Calculated properties

When the etch step (*Ge)(*Si)SiF2 + HF(g) → (*Si)SiF3 + *GeH (HF breaking the Si-Ge back bond; once the site has reacted with 1 F2; Ge in place of one of the site's Si neighbours) on Si(100) 2×1 with both atoms of every dimer bearing one F (surface unit cell of 1.18 nm²) is calculated with transition-state theory on ωB97M-V//r²SCAN+rVV10 with a CCSD(T) cluster correction (remark: r2SCAN+rVV10 missed its lab check on barriers), the log10 of the gas-surface reaction rate per open site in s⁻¹ at 1 Torr and 25 °C, gas phase as the initial state is -19.0, the log10 of the gas-surface reaction rate per open site in s⁻¹ at 1 Torr and 250 °C, gas phase as the initial state is -9.7, the log10 of the gas-surface reaction rate per open site in s⁻¹ at 1 Torr and 600 °C, gas phase as the initial state is -4.7, the base-10 logarithm of the forward rate constant in s⁻¹ at 25 °C, with the adsorbed state as the initial state is -13.9, the base-10 logarithm of the forward rate constant in s⁻¹ at 250 °C, with the adsorbed state as the initial state is -2.8 and the base-10 logarithm of the forward rate constant in s⁻¹ at 600 °C, with the adsorbed state as the initial state is 3.1.